First-principles data

A sheet of Sn3Se5S (-1% biaxial strain in its plane) was studied in LDA, where its ionization potential (IP) equals 6.3 eV. Within SevenNet-0 (machine-learned potential), beta-Ge3N4 [P63/m] (+2.4% biaxial strain in the (0001) plane, other dimensions held) is found to have an elastic strain energy of 16.49 meV/atom and an average in-plane normal stress (+ tensile, − compressive) of 8.286 GPa. Within WC, CuPt-type GaInP₂ is found to have a lowest zone-center optical phonon frequency (negative if imaginary) of 60.66 cm⁻¹. Within LDA, GaIn₂N₆Sc₃ [C2/m, No. 12] is found to have a theoretical Eg (direct) of 0.804 eV. CNb₂Si [R3̄m, No. 166] was studied in PET-MAD-S 1.6 (machine-learned potential), where its lowest zone-center optical phonon frequency (negative if imaginary) equals 177.9 cm⁻¹. Within PET-MAD-S 1.6 (machine-learned potential), Cd₆STe₅ [P4̄m2, No. 115] is found to have a lowest zone-center optical phonon frequency (negative if imaginary) of 25.55 cm⁻¹. AsCd₂Cl [P3m1, No. 156] ((0001) biaxial strain, ε = +2.4%) was studied in B3PW91 (remark: doubtful: the run may have ended in a false, metastable or unconverged electronic or spin state), where its theoretical Eg (direct) equals 0.532 eV. Within GW (G0W0 from PBE), Ga₂InP₃ [Cm, No. 8] (uniaxial strain ∥ [100]: +2.25%) is found to have a theoretical Eg (direct) of 1.762 eV. NbWS2Se2 [P-6m2] was studied in optB88-vdW, where its DOS near EF (about ±0.2 eV) equals 0.503 states/eV per atom. Within PBE, S₅SnW [C2, No. 5] (applied [010]–[100] shear of +1.5%) (remark: doubtful: the cells may differ in a second way, such as a distortion that only some of them made, so their differences needn't come from the stated change) is found to have a theoretical bandgap energy of 0.6 eV. Within PBE, CuFeSe₂ [P3m1, No. 156] is found to have a unit-cell edge length a of 3.906 Å, a lattice parameter c of 6.525 Å, a mass per unit volume of 5.343 g/cm³ and a nearest-neighbor distance averaged over all atoms of 2.380 Å. In the lab, CuFeSe2 (eskebornite, Pm-3m) shows a density of 5.44 g/cm³ (calculated from X-ray cell). S₅SeZn₆ [P3m1, No. 156] (-3% equibiaxial strain in (0001), other strain components zero) was studied in GLLB-SC, where its direction-averaged hole mass mh (harmonic mean) equals 0.452 mₑ. Within PBEsol, BaSi₂Zr [Amm2, No. 38] is found to have a density of states at the Fermi level of 0.624 states/eV per atom and a mean carrier speed at the Fermi energy of 3.226 10⁵ m/s. rhombohedral BaO₃Ti was studied in HSE06, where its theoretical bandgap energy equals 3.8 eV. Experimentally, BaO3Ti (perovskite, P4mm) has a band gap of 3.3 eV (approximate). Within SevenNet-l3i5 (machine-learned potential), CuNbO₃ [R3̄c, No. 167] is found to have a VRH shear modulus G of 50.15 GPa, a Young's modulus E in the Hill approximation of 138.8 GPa, a second-order elastic constant C11 of 299.8 GPa, a second-order elastic constant C12 of 188.4 GPa, a second-order elastic constant C13 of 157.1 GPa and a second-order elastic constant C33 of 228.4 GPa. KCs3BrICl2 [P4/mmm] (+3% shear strain between [001] and [100]) was studied in PBEsol, where its nearest-neighbor distance averaged over all atoms equals 3.480 Å, its min. Cl–1NN distance equals 3.480 Å and its longest Cl–neighbour distance in the first coordination sphere equals 3.584 Å. rutile NbO₂ [P4₂/mnm, No. 136] was studied in r2SCAN, where its bulk modulus K equals 259 GPa. As measured, NbO2 (tetragonal, I41/a) has a bulk modulus of 235.42 GPa (296 K, adiabatic, Hill average from single-crystal constants, ultrasonic pulse). Ti3GeO8 [P3m1] was studied in PBE0, where its theoretical Eg (direct) equals 5.843 eV. Within HSE06@PBE, an isolated sheet of GeS₂Se₂Sn (uniaxial ε = +2% along the shortest lattice translation) is found to have an ionization potential (IP) of 6.5 eV. Within PW91, AlB₂GaN₄ [Cm, No. 8] (Cm configuration, 46% heteroatomic pairs) is found to have a total energy with respect to the Cm configuration with 54% unlike-atom pairs of 50.04 meV/atom. Within PBEsol, NbO₆ScSr₂ [Amm2, No. 38] is found to have a formation energy from the elements of -3.2 eV per atom. Within LDA, N₂SiZn [P6̄m2, No. 187] is found to have a V/N of 11 Å³ per atom. Within PBEsol, GeIn₂O₇Si [Cm, No. 8] is found to have an electron effective mass m* of 0.30 mₑ. Al3AsSb2 [P3m1] was studied in PBEsol, where its lowest zone-center optical phonon frequency (negative if imaginary) equals 44.47 cm⁻¹.